First-principles data

r²SCAN run on MgWO3 [P-1, #2], (01-1) facet finished: surface energy γ = 1.8 J/m²
r2SCAN+rVV10 run on Ca4O3(OH)2 [P-3m1, #164] finished: net spin moment = 0.0 μB/atom
r²SCAN run on Ca5Sb3F [P6_3/mcm, #193] finished: volume = 28 Å3/atom
r²SCAN run on Ca2LaPtGe2 [Pnma, #62], (101) facet finished: surface energy γ = 0.6 J/m²
PBE run on LaAl3Ge [P4/mmm], (103) surface finished: surface energy γ = 0.7 J/m²
r²SCAN run on MgCuAs [F-43m, #216] finished: calculated E_g = 0.0 eV
BEEF-vdW run on Tb5Ni2In [I4/mcm, #140] finished: formation enthalpy = -0.4 eV per atom
r²SCAN run on LuSiCN [R-3m, #166] finished: net spin moment = 0.0 μB/atom